BiSbAs2O10 in P-1, triclinic
functional: MACE-MPA-0 (machine-learned potential)
energy of formation: -1.25 eV/atom

scandium gallium aluminum oxide (Sc2GaAlO6) in R3, rhombohedral
functional: PBEsol
bulk modulus: 205 GPa

titanium vanadium oxide (TiV3O8) in Cm, monoclinic, -1.2% biaxial strain in the (001) plane
functional: rSCAN
net moment: 0.25 μB/atom

EuTiO3 in Pm-3m, +1.2% biaxial strain in the (110) plane
functional: PBEsol
density: 6.948 g/cm³
mean distance to the nearest neighbour: 2.102 Å
shortest distance from Ti to its first shell of neighbours: 1.942 Å
longest distance from Ti to its first shell of neighbours: 1.963 Å
strain normal to the (110) plane: -0.896 %
measured: unstrained EuTiO3 (perovskite type, Pm-3m): density 6.952 g/cm³ (X-ray cell volume)

SiGe5N8 in Pm, monoclinic, +1.5% biaxial strain in the (010) plane, other dimensions held
functional: r2SCAN
mean distance to the nearest neighbour: 1.820 Å
shortest distance from Si to its first shell of neighbours: 1.755 Å
longest distance from Si to its first shell of neighbours: 1.791 Å

HfZr3O8 in P-4m2, -1.6% uniaxial strain along [001]
functional: PBE
mean transverse strain: 0.160 %

Cd2SeTe in R-3m, rhombohedral
functional: PBE
density: 6.824 g/cm³
mean distance to the nearest neighbour: 2.938 Å
lattice constant a: 4.175 Å
lattice constant c: 20.86 Å
mean distance from the Cd site to its 6 nearest neighbours: 2.974 Å

scandium yttrium tantalum oxide (ScYTa2O8) in C2, monoclinic
functional: PBEsol
hole mass (harmonic mean over directions): 1.982 m_e
shear modulus (Hill average): 70.77 GPa
Young's modulus (Hill average): 186.3 GPa
Poisson's ratio (Hill average): 0.316
longitudinal speed of sound in a polycrystal: 5.918 km/s

lead cadmium mercury selenide (PbCd6HgSe8) in Pm, monoclinic
functional: PBEsol
remark: doubtful: the gap is so narrow that the bands may be inverted
hole mass (harmonic mean over directions): 0.784 m_e

Al3P2As in Cc, monoclinic
functional: PBEsol
bulk modulus: 82 GPa

magnesium zinc oxide (MgZnO2) in P3m1, trigonal, -3.6% biaxial strain in the (0001) plane, other dimensions held
functional: AM05
mean electron mass: 0.28 m_e

TaMo intermetallic in Cmmm, orthorhombic
functional: rSCAN
calculated band gap: 0.00 eV

tin molybdenum selenide (SnMoSe4), freestanding sheet
functional: HSE06
remark: doubtful: this k-mesh is coarse for a metal
work function: 5.72 eV

magnesium aluminum nitride (Mg3Al2N4) in C2/c, monoclinic, +2.4% uniaxial strain along [100], other dimensions held
functional: revTPSS
calculated smallest direct gap: 2.744 eV

GaBNP in P3m1, trigonal
functional: LDA
density of states within about 0.2 eV of the Fermi level: 0.166 states/eV per atom
mean Fermi velocity: 11.61 10⁵ m/s

Ti2AgIn intermetallic in P4mm, tetragonal
functional: PET-OMat-S (machine-learned potential)
energy of formation: -0.06 eV/atom